DFT results

compound & symmetry & functional & theoretical band gap [eV] \\
\hline
hexagonal BaSiO$_{2}$Cl$_{2}$ & P6$_{3}$/mmc, No. 194 & r²SCAN+rVV10 & 4.74 \\
MgCdF4 & I41/a & r²SCAN & 5.29 \\
monoclinic Rb$_{4}$V$_{2}$O$_{7}$ & C2/m, No. 12 & HSE & 5.21 \\
antiperovskite Eu$_{3}$SnO & - & r²SCAN & 0.00 \\
tetragonal beryllium silicon nitride (BeSiN$_{2}$) & P-4m2, No. 115 & GGA-PBE & 3.42 \\
orthorhombic Ra$_{2}$Sr(O$_{2}$)$_{3}$ & Immm, No. 71 & HSE & 4.07 \\
Pt2CuAl & Cmmm & r²SCAN & 0.00 \\
orthorhombic Sc$_{2}$ClF$_{5}$ & Cmmm, No. 65 & HSE & 6.10 \\
trigonal zirconium dichloride (ZrCl$_{2}$) & P3m1, No. 156 & r²SCAN+D4 & 0.00 \\
monoclinic Ca$_{2}$FeN$_{2}$ & C2/m, No. 12 & GGA-PBE & 0.18 \\
orthorhombic PbCrO(BO$_{3}$) & Pnma, No. 62 & r²SCAN+U & 2.56 \\
BaCaBi2 & Imm2 & r²SCAN & 0.00 \\
rhombohedral NiRhF$_{6}$ & R-3, No. 148 & r²SCAN & 0.24 \\
tetragonal Mg$_{2}$Ni$_{2}$H & P4/mmm, No. 123 & r²SCAN & 0.00 \\
trigonal Ag$_{2}$BaS$_{2}$ & P-3m1, No. 164 & r²SCAN & 1.38 \\
KLiBe2As2 & P4mm & r²SCAN & 1.47 \\